Simulation summary

According to BEEF-vdW, the (0001) face of Ni3AuSb8 (R-3) (film thickness 10.9 Å) has a work function φ of 4.59 eV. According to HSE06, the (100) surface of La2ScGe2 (P4/mbm) (14.9 Å film) (remark: doubtful: the smearing may have much effect on the result) has a work function φ of 2.43 eV. At the HISS level, the (010) surface of YWO4 (C2/c) (5.5 Å film) (remark: doubtful: the cell's symmetry or starting geometry may have kept it from a lower structure) shows a work function φ of 3.80 eV. At the HSE06 level, the (100) face of Pd2Au3Sn2 (C2/m) (film thickness 9.2 Å) shows a work function φ of 4.57 eV. At the LDA level, the (100) face of Sc2In3 (P4/m) (film thickness 17.7 Å) shows a work function φ of 4.03 eV. At the MS-PBEl level, the (110) face of Rh5Al (P4/mmm) (film thickness 7.7 Å) shows a work function φ of 4.95 eV. At the BEEF-vdW level, the (11-20) face of Ba2RhNi (R3m) (film thickness 4.2 Å) shows a work function φ of 2.69 eV. According to HISS, the (101) face of Ca5Pd4Ag (P4/mmm) (film thickness 13.7 Å) has a work function φ of 3.35 eV. According to r2SCAN, the (010) face of Ru3Pt2Ag (Cm) (film thickness 8.1 Å) has a work function φ of 4.62 eV. According to r2SCAN, the (101) face of ThCr2Si2-type BaRh2As2 (film thickness 3.8 Å) has a work function φ of 4.32 eV. At the r2SCAN level, the (100) surface of SrPd2Si2 (I4/mmm) (10.7 Å film) shows a work function φ of 3.76 eV. According to PBEsol, the (11-20) face of Sn2AsTe (R3m) (film thickness 8.2 Å) has a work function φ of 4.62 eV. According to r²SCAN+SOC, the (11-20) face of Hf4AuZnN2 (P-6m2) (film thickness 4.8 Å) has a work function φ of 3.66 eV. At the PBEsol level, the (100) face of Au2Cu2SnSb (I4mm) (film thickness 8.3 Å) shows a work function φ of 4.57 eV. According to r2SCAN, the (11-20) surface of BaAuSn (P-6m2) (12.2 Å film) has a work function φ of 3.41 eV. At the HSE06 level, the (10-10) face of SrAgCu2Sb2 (P-3m1) (film thickness 11.4 Å) shows a work function φ of 4.61 eV.